DFT results

hydrogenated amorphous carbon (a-C:H) with 36% H (modelled as C96H54), reaction C=C + HCl → C(Cl)-CH of one molecule with one C=C bond, at one 1.37 Å bond picked for a low product, with the attacked C bonded to 1 H and 2 C, and the double bond's other C to 3 C at angles of 108° and 127° to the bond
functional: rev-vdW-DF2 on r2SCAN+rVV10 geometries
remark: the same calculation in r2SCAN+rVV10 missed its lab check on reaction energies; the glass is a bond-switching model
ΔE_rxn (vs. free molecule + empty glass, negative = favourable): -1.54 eV

a-InGaO (In:Ga = 1:5), O atom (bonded to 2 In and 2 Ga; 2.69 Å from the defect) at an O vacancy holding two H (charge +2; as one H on metal and a hydroxyl; the missing O was bonded to 3 Ga; nearest metals Ga at 1.9 Å, Ga at 2.2 Å, Ga at 2.3 Å, In at 3.5 Å and Ga at 3.7 Å)
functional: HSE06 on r2SCAN geometries
remark: such values missed their lab check; a learned potential made the glass
¹⁷O quadrupolar coupling constant C_Q: -1.95 MHz

bare Ru(0001) slab, N atom (bonded to 3 C and Al) of intact adsorbed AlH3(NMe3), coverage 0.99 per nm²
functional: RPBE ΔSCF on r2SCAN+rVV10 geometries
remark: not checked against measurements; the hole is probably overscreened in this small cell
core-level N 1s binding-energy shift (relative to N bonded to 3 C and Al in gaseous AlH3(NMe3), after adding the adsorbate-free surface's work function): 0.57 eV

a-InGaO (In:Ga = 3:1), O atom (bonded to 3 In and 1 Ga at 1.96 to 2.28 Å), defect-free, quenched sample 5
functional: LAK on r2SCAN geometries
remark: such values missed their lab check; a learned potential made the glass
¹⁷O quadrupolar coupling constant C_Q: -2.57 MHz

rutile TiO2 (P42/mnm), Os on Ti's site, net spin 3 μB at charge +1 and 2 μB at charge 0
functional: DD-r2SCAN
remark: depends on the cell's size
(+/0) thermodynamic transition level above the valence band edge: 2.40 eV
(+/0) thermodynamic transition level below the conduction band edge: 1.08 eV

the aqueous cleavage of the Si-Si bond of SiH(OH)2-SiH3 (a cluster model of silicon) by acid hydrolysis with H3O⁺, 3 further explicit waters, etchant at 1 mol/L, direct path with no adduct
functional: ωB97M-V/SMD//B3LYP-D4
remark: this method missed its lab check; probably too high, as the hydronium must stay beside the bond
ΔG of the reactant complex vs. separated reactants (25 °C): 30.7 kJ/mol
Gibbs free energy of the transition state (Si–O formation, Si–Si cleavage and 3 H transfers) relative to the separated reactants at 25 °C: 140.8 kJ/mol
Gibbs free energy of the product complex relative to the separated reactants at 25 °C: -75.2 kJ/mol

zinc selenide (ZnSe), N-for-Se substitution, charge -1, no free-carrier scattering, 1e20 defects/cm³
functional: r2SCAN + T-matrix and Boltzmann transport
remark: this method missed its lab check on dopants that give free carriers; the defect's scattering is probably a little low
mean defect scattering rate of 0.5 THz phonons: 0.032 ns⁻¹
mean defect scattering rate of 1 THz phonons: 0.77 ns⁻¹
mean defect scattering rate of 1.5 THz phonons: 5.6 ns⁻¹
mean defect scattering rate of 2 THz phonons: 30 ns⁻¹
mean defect scattering rate of 3 THz phonons: 100 ns⁻¹

bixbyite indium oxide (Ia-3, No. 206), Mo-for-In substitution next to F in an interstitial position, charge 0, spin 1, on the In site with 6 O at a mean 2.19 Å, about C1 symmetry, nucleus: F with 1 Mo at 2.07 Å, 2 In at 2.23 to 2.31 Å and 2 O at 2.33 to 2.37 Å, part of the defect, 2.07 Å from the atom with the most spin
functional: HSE06
remark: in a test radical the isotropic part was over 25% off the all-electron value
Fermi contact hyperfine constant for ¹⁹F: 4.79 MHz
axial component b of the fluorine-19 hyperfine interaction (A∥ = a_iso + 2b): 12.7 MHz